Calculated properties

| Formula | Case | Theory | Remark | Result |
|---|---|---|---|---|
| aqueous acid attack by H$_{3}$O⁺ on cluster-modeled InP (In(OH)$_{2}$(H$_{2}$O)-PH$_{2}$) with hydrolytic In-P bond rupture | no further explicit waters, etchant at 1 mol/L, hydrolysis | ωB97M-V/SMD//B3LYP-D4 | this method missed its lab check; the metal has fewer neighbors than in many solids, so may react far more easily than its film; the metal may hold too few waters; with so few waters the barrier may be far off; ωB97M-V's barriers on metals are below measured ones | gas-phase electronic contribution to the activation free energy at 25 °C 122.1 kJ/mol; contribution of implicit solvation to the free energy of activation at 25 °C 0.3 kJ/mol; ZPE part of the Gibbs barrier (25 °C) -10.8 kJ/mol; thermal enthalpy contribution to the Gibbs free energy of activation at 25 °C -6.2 kJ/mol; −TΔS‡ at 25 °C 11.6 kJ/mol |
| aqueous-phase oxidation of SiH(GeH$_{3}$)(OH)-GeH$_{3}$ (a model cluster for SiGe) with H$_{2}$SO$_{5}$ at the Si-Ge bond | 3 further explicit waters, etchant at 1 mol/L, its parts already together, multistep oxidation | ωB97M-V/SMD//B3LYP-D4 | this method missed its lab check; probably too high, as this functional overestimates saddles with a long O-O bond; ωB97M-V's barriers for Ge and SiGe are far above those from measured etch rates | gas-phase electronic contribution to the activation free energy at 25 °C 62.7 kJ/mol; contribution of implicit solvation to the free energy of activation at 25 °C -18.7 kJ/mol; ZPE part of the Gibbs barrier (25 °C) -1.7 kJ/mol; thermal enthalpy contribution to the Gibbs free energy of activation at 25 °C 2.9 kJ/mol; −TΔS‡ at 25 °C 47.9 kJ/mol |
| rupture of the Si–N linkage of Si(NH$_{2}$)$_{2}$(OH)-N(SiH$_{3}$)$_{2}$, a molecular model of silicon nitride, by F⁻ together with NH$_{4}$⁺ in aqueous medium | 3 further explicit waters, etchant at 1 mol/L, its parts already together, associative path | ωB97M-V/SMD//B3LYP-D4 | this method missed its lab check; probably overstates the barrier, as another protonated group would leave first; ωB97M-V's Si-N barriers are far below those from measured etch rates | gas-phase electronic contribution to the activation free energy at 25 °C 94.7 kJ/mol; contribution of implicit solvation to the free energy of activation at 25 °C -5.3 kJ/mol; ZPE part of the Gibbs barrier (25 °C) -15.4 kJ/mol; thermal enthalpy contribution to the Gibbs free energy of activation at 25 °C -1.2 kJ/mol; −TΔS‡ at 25 °C 1.8 kJ/mol |
| reaction of the SiCN model cluster Si(CH$_{3}$)(NH$_{2}$)$_{2}$-NHSiH$_{3}$ with two molecules of HF in water that breaks the Si–N bond | 3 further explicit waters, etchant at 1 mol/L, its parts already together, associative path | ωB97M-V/SMD//B3LYP-D4 | this method missed its lab check; probably overstates the barrier, as another protonated group would leave first; ωB97M-V's Si-N barriers are far below those from measured etch rates | gas-phase electronic contribution to the activation free energy at 25 °C 37.4 kJ/mol; contribution of implicit solvation to the free energy of activation at 25 °C 1.6 kJ/mol; ZPE part of the Gibbs barrier (25 °C) -2.0 kJ/mol; thermal enthalpy contribution to the Gibbs free energy of activation at 25 °C -3.6 kJ/mol; −TΔS‡ at 25 °C 7.5 kJ/mol |
| aqueous Ge(OGeH$_{3}$)$_{2}$(OH)-OGeH$_{3}$ + F⁻ reaction (Ge–O cleavage, GeO$_{2}$ cluster model) | 3 further explicit waters, etchant at 1 mol/L, associative path | ωB97M-V/SMD//B3LYP-D4 | this method missed its lab check | gas-phase electronic contribution to the activation free energy at 25 °C -65.0 kJ/mol; contribution of implicit solvation to the free energy of activation at 25 °C 71.0 kJ/mol; ZPE part of the Gibbs barrier (25 °C) 1.8 kJ/mol; thermal enthalpy contribution to the Gibbs free energy of activation at 25 °C -5.8 kJ/mol; −TΔS‡ at 25 °C 70.4 kJ/mol |
| aqueous cleavage of the Si-Si bond of SiF3-SiH2CH3 (a cluster model of carbon-doped silicon) by F⁻ | 3 further explicit waters, etchant at 1 mol/L, associative path | ωB97M-V/SMD//B3LYP-D4 | this method missed its lab check | gas-phase electronic contribution to the activation free energy at 25 °C 102.8 kJ/mol; contribution of implicit solvation to the free energy of activation at 25 °C 3.9 kJ/mol; ZPE part of the Gibbs barrier (25 °C) -10.9 kJ/mol; thermal enthalpy contribution to the Gibbs free energy of activation at 25 °C -4.4 kJ/mol; −TΔS‡ at 25 °C 8.3 kJ/mol |
| Si–O bond scission in aqueous Si(OSiH$_{3}$)$_{3}$-OSiH$_{3}$, a molecular model of SiO$_{2}$, by H2O with the aid of NH$_{3}$ | 3 further explicit waters, etchant at 1 mol/L, associative path | ωB97M-V/SMD//B3LYP-D4 | this method missed its lab check | gas-phase electronic contribution to the activation free energy at 25 °C -13.5 kJ/mol; contribution of implicit solvation to the free energy of activation at 25 °C -3.3 kJ/mol; ZPE part of the Gibbs barrier (25 °C) 15.7 kJ/mol; thermal enthalpy contribution to the Gibbs free energy of activation at 25 °C -6.8 kJ/mol; −TΔS‡ at 25 °C 77.3 kJ/mol |
| aqueous-phase oxidation of Ga(OH)$_{2}$(H$_{2}$O)-SbH$_{2}$ (a model cluster for GaSb) with H$_{2}$O$_{2}$ at the Ga-Sb bond | 3 further explicit waters, etchant at 1 mol/L, multistep oxidation | ωB97M-V/SMD//B3LYP-D4 | this method missed its lab check; B3LYP-D4 and ωB97M-V disagree, so the saddle may be misplaced; probably too high, as this functional overestimates saddles with a long O-O bond; the metal has fewer neighbors than in many solids, so may react far more easily than its film; the metal may hold too few waters; ωB97M-V's barriers on metals are below measured ones | gas-phase electronic contribution to the activation free energy at 25 °C -55.6 kJ/mol; contribution of implicit solvation to the free energy of activation at 25 °C 100.5 kJ/mol |
| the aqueous cleavage of the Ge-O bond of GeH2(GeH3)-OH (a cluster model of germanium) by F⁻ | 3 further explicit waters, etchant at 1 mol/L, associative path | ωB97M-V/SMD//B3LYP-D4 | this method missed its lab check; rough, as its top isn't a saddle | gas-phase electronic contribution to the activation free energy at 25 °C 26.8 kJ/mol; contribution of implicit solvation to the free energy of activation at 25 °C -1.1 kJ/mol; ZPE part of the Gibbs barrier (25 °C) 5.2 kJ/mol; thermal enthalpy contribution to the Gibbs free energy of activation at 25 °C -0.1 kJ/mol; −TΔS‡ at 25 °C 52.8 kJ/mol |
| reaction in which HF$_{2}$⁻, accompanied by NH$_{4}$⁺, splits the Si–N bond of the silicon nitride model fragment Si(NHSiH$_{3}$)$_{2}$(NH$_{2}$)-NH$_{2}$ in an aqueous medium | 3 further explicit waters, etchant at 1 mol/L, its parts already together, associative path | ωB97M-V/SMD//B3LYP-D4 | this method missed its lab check; ωB97M-V's Si-N barriers are far below those from measured etch rates | gas-phase electronic contribution to the activation free energy at 25 °C 38.9 kJ/mol; contribution of implicit solvation to the free energy of activation at 25 °C -6.1 kJ/mol; ZPE part of the Gibbs barrier (25 °C) -7.3 kJ/mol; thermal enthalpy contribution to the Gibbs free energy of activation at 25 °C 0.7 kJ/mol; −TΔS‡ at 25 °C -1.2 kJ/mol |
| the aqueous cleavage of the Si-O bond of Si(OSiH3)F2-OSiH3 (a cluster model of SiO2) by OH⁻ | no further explicit waters, etchant at 1 mol/L, associative path | ωB97M-V/SMD//B3LYP-D4 | this method missed its lab check; with so few waters the barrier may be far off | gas-phase electronic contribution to the activation free energy at 25 °C 42.0 kJ/mol; contribution of implicit solvation to the free energy of activation at 25 °C 34.9 kJ/mol; ZPE part of the Gibbs barrier (25 °C) -4.6 kJ/mol; thermal enthalpy contribution to the Gibbs free energy of activation at 25 °C -0.5 kJ/mol; −TΔS‡ at 25 °C -0.1 kJ/mol |
| water-induced Si–H scission in the Si model cluster Si(SiH$_{3}$)$_{3}$-H under aqueous conditions | no further explicit waters, etchant at 1 mol/L, direct path with no adduct | ωB97M-V/SMD//B3LYP-D4 | this method missed its lab check | gas-phase electronic contribution to the activation free energy at 25 °C 167.4 kJ/mol; contribution of implicit solvation to the free energy of activation at 25 °C 3.0 kJ/mol; ZPE part of the Gibbs barrier (25 °C) -6.1 kJ/mol; thermal enthalpy contribution to the Gibbs free energy of activation at 25 °C -2.4 kJ/mol; −TΔS‡ at 25 °C 27.7 kJ/mol |
| the aqueous cleavage of the Si-N bond of SiF3-N(CH3)SiH3 (a cluster model of SiCN) by H3PO4 | 3 further explicit waters, etchant at 1 mol/L, associative path | ωB97M-V/SMD//B3LYP-D4 | this method missed its lab check; rough, as its top isn't a saddle; ωB97M-V's Si-N barriers are far below those from measured etch rates | gas-phase electronic contribution to the activation free energy at 25 °C 72.8 kJ/mol; contribution of implicit solvation to the free energy of activation at 25 °C -1.4 kJ/mol; ZPE part of the Gibbs barrier (25 °C) -13.9 kJ/mol; thermal enthalpy contribution to the Gibbs free energy of activation at 25 °C 3.7 kJ/mol; −TΔS‡ at 25 °C -12.1 kJ/mol |
| SiF-Si bond at a vertex of a ten-atom silicon cage with H caps, as on Si(111), under aqueous H$_{2}$O$_{2}$/HCl oxidation | 3 further explicit waters, etchant at 1 mol/L, its parts already together, multistep oxidation | ωB97M-V/SMD//B3LYP-D4 | this method missed its lab check | gas-phase electronic contribution to the activation free energy at 25 °C 54.4 kJ/mol; contribution of implicit solvation to the free energy of activation at 25 °C -7.4 kJ/mol; ZPE part of the Gibbs barrier (25 °C) -3.3 kJ/mol; thermal enthalpy contribution to the Gibbs free energy of activation at 25 °C 0.2 kJ/mol; −TΔS‡ at 25 °C 56.1 kJ/mol |
| wet-etch step in which aqueous F⁻ with NH$_{4}$⁺ cleaves the Si-Si bond of Si(SiH$_{3}$)$_{3}$-SiH$_{3}$ (cluster model of Si) | 3 further explicit waters, etchant at 1 mol/L, its parts already together, direct path with no adduct | ωB97M-V/SMD//B3LYP-D4 | this method missed its lab check | gas-phase electronic contribution to the activation free energy at 25 °C 36.0 kJ/mol; contribution of implicit solvation to the free energy of activation at 25 °C 60.3 kJ/mol; ZPE part of the Gibbs barrier (25 °C) -15.5 kJ/mol; thermal enthalpy contribution to the Gibbs free energy of activation at 25 °C 3.9 kJ/mol; −TΔS‡ at 25 °C 46.5 kJ/mol |
| the aqueous cleavage of the Sc-O bond of ScCl2(H2O)-OSc(OH)2(H2O) (a cluster model of Sc2O3) by HF with H3O⁺ | 3 further explicit waters, etchant at 1 mol/L, its parts already together, a path on which the metal first binds the new group | ωB97M-V/SMD//B3LYP-D4 | this method missed its lab check; the metal has fewer neighbors than in many solids, so may react far more easily than its film; the metal may hold too few waters; ωB97M-V's barriers on metals are below measured ones; forms with a further bridge, which can be much lower, were left out | gas-phase electronic contribution to the activation free energy at 25 °C 56.0 kJ/mol; contribution of implicit solvation to the free energy of activation at 25 °C -1.7 kJ/mol; ZPE part of the Gibbs barrier (25 °C) -8.6 kJ/mol; thermal enthalpy contribution to the Gibbs free energy of activation at 25 °C 0.6 kJ/mol; −TΔS‡ at 25 °C -1.9 kJ/mol |
| reaction of aqueous HF with SiH(GeH$_{3}$)(OH)-H (a cluster model of SiGe) that breaks the Si-H bond | 3 further explicit waters, etchant at 1 mol/L, associative path | ωB97M-V/SMD//B3LYP-D4 | this method missed its lab check | gas-phase electronic contribution to the activation free energy at 25 °C 23.0 kJ/mol; contribution of implicit solvation to the free energy of activation at 25 °C -1.8 kJ/mol; ZPE part of the Gibbs barrier (25 °C) -1.2 kJ/mol; thermal enthalpy contribution to the Gibbs free energy of activation at 25 °C 0.1 kJ/mol; −TΔS‡ at 25 °C 48.0 kJ/mol |
| the aqueous cleavage of the Si-O bond of Si(OH)2F-OSiH3 (a cluster model of SiO2) by water | 6 further explicit waters, in pure water, associative path | ωB97M-V/SMD//B3LYP-D4 | this method missed its lab check | gas-phase electronic contribution to the activation free energy at 25 °C -22.7 kJ/mol; contribution of implicit solvation to the free energy of activation at 25 °C 1.8 kJ/mol; ZPE part of the Gibbs barrier (25 °C) 13.7 kJ/mol; thermal enthalpy contribution to the Gibbs free energy of activation at 25 °C -5.1 kJ/mol; −TΔS‡ at 25 °C 60.3 kJ/mol |
| the aqueous cleavage of the B-O bond of [B(OH)F2-OSiH3]⁻ (a cluster model of borosilicate glass) by HF with H3O⁺ | 3 further explicit waters, etchant at 1 mol/L, its parts already together, dissociative path | ωB97M-V/SMD//B3LYP-D4 | this method missed its lab check | gas-phase electronic contribution to the activation free energy at 25 °C 19.7 kJ/mol; contribution of implicit solvation to the free energy of activation at 25 °C 30.9 kJ/mol; ZPE part of the Gibbs barrier (25 °C) -0.1 kJ/mol; thermal enthalpy contribution to the Gibbs free energy of activation at 25 °C 0.1 kJ/mol; −TΔS‡ at 25 °C 0.0 kJ/mol |
| cleavage of the Si-O bond in Si(CF$_{3}$)(OH)$_{2}$-OSiH$_{3}$ by aqueous HF$_{2}$⁻, a cluster model for low-k dielectrics and silane monolayers | 3 further explicit waters, etchant at 1 mol/L, associative path | ωB97M-V/SMD//B3LYP-D4 | this method missed its lab check | gas-phase electronic contribution to the activation free energy at 25 °C 37.2 kJ/mol; contribution of implicit solvation to the free energy of activation at 25 °C -2.5 kJ/mol; ZPE part of the Gibbs barrier (25 °C) -1.3 kJ/mol; thermal enthalpy contribution to the Gibbs free energy of activation at 25 °C -0.2 kJ/mol; −TΔS‡ at 25 °C -1.1 kJ/mol |
| aqueous-phase hydrolysis of the Ta-O linkage by water in the TaO(OH)$_{2}$-OTaO(OH)$_{2}$ cluster representing Ta$_{2}$O$_{5}$ | 4 further explicit waters, in pure water, hydrolysis | ωB97M-V/SMD//B3LYP-D4 | this method missed its lab check; the metal has fewer neighbors than in many solids, so may react far more easily than its film; the metal may hold too few waters; ωB97M-V's barriers on metals are below measured ones; forms with a further bridge, which can be much lower, were left out | gas-phase electronic contribution to the activation free energy at 25 °C 102.7 kJ/mol; contribution of implicit solvation to the free energy of activation at 25 °C -40.4 kJ/mol; ZPE part of the Gibbs barrier (25 °C) 1.8 kJ/mol; thermal enthalpy contribution to the Gibbs free energy of activation at 25 °C -3.0 kJ/mol; −TΔS‡ at 25 °C 4.7 kJ/mol |
| aqueous-phase reaction in which the ClO⁻ anion oxidizes the Si-H bond of a Si(SiH$_{3}$)$_{2}$F-H cluster used to model silicon | 3 further explicit waters, etchant at 1 mol/L, multistep oxidation | ωB97M-V/SMD//B3LYP-D4 | this method missed its lab check; only the oxidant's O transfer was searched, and its Cl transfer may be much faster | gas-phase electronic contribution to the activation free energy at 25 °C 66.7 kJ/mol; contribution of implicit solvation to the free energy of activation at 25 °C -3.7 kJ/mol; ZPE part of the Gibbs barrier (25 °C) -6.5 kJ/mol; thermal enthalpy contribution to the Gibbs free energy of activation at 25 °C -1.0 kJ/mol; −TΔS‡ at 25 °C 3.3 kJ/mol |
| the aqueous cleavage of the Si-N bond of Si(SiH3)2(NH2)-NHSiH3 (a cluster model of silicon-rich nitride) by F⁻ | 3 further explicit waters, etchant at 1 mol/L, associative path | ωB97M-V/SMD//B3LYP-D4 | this method missed its lab check; rough, as its top isn't a saddle; ωB97M-V's Si-N barriers are far below those from measured etch rates | gas-phase electronic contribution to the activation free energy at 25 °C -44.9 kJ/mol; contribution of implicit solvation to the free energy of activation at 25 °C 58.8 kJ/mol; ZPE part of the Gibbs barrier (25 °C) 4.7 kJ/mol; thermal enthalpy contribution to the Gibbs free energy of activation at 25 °C -2.5 kJ/mol; −TΔS‡ at 25 °C 61.8 kJ/mol |
| aqueous cleavage of the Ge-O bond of Ge(GeH3)2(OH)-OGeH3 (a cluster model of germanium's native oxide) by H2O2 (keeping its O-O bond) | 3 further explicit waters, etchant at 1 mol/L, associative path | ωB97M-V/SMD//B3LYP-D4 | this method missed its lab check | gas-phase electronic contribution to the activation free energy at 25 °C -27.3 kJ/mol; contribution of implicit solvation to the free energy of activation at 25 °C 66.1 kJ/mol; ZPE part of the Gibbs barrier (25 °C) -8.3 kJ/mol; thermal enthalpy contribution to the Gibbs free energy of activation at 25 °C -3.6 kJ/mol; −TΔS‡ at 25 °C 63.7 kJ/mol |